DFT results

## IrRh2In3 (Cmmm)
r2SCAN+SOC results
DOS near E_F (about ±0.4 eV): 0.340 states/eV per atom

## CaPtGe (P213)
hybrid DFT (HSE06) results
ω_max(Γ) of the simulation cell: 266.6 cm^-1
Hill-averaged Poisson ratio: 0.434

## Hf2ZrTiN4 (P4/mmm), O substituting for N (next to 4 Hf and 2 Zr), 1 in 16
r2SCAN+rVV10 results
energy of substitution: -1.01 eV

## ordered Hf0.4Zr0.2Ti0.4S2 (P-3m1), neutral V_S (site 3 of 5), periodic cell with 45 atoms
DFT-LDA results
computed energy separation between the highest filled and lowest empty states: 0.000 eV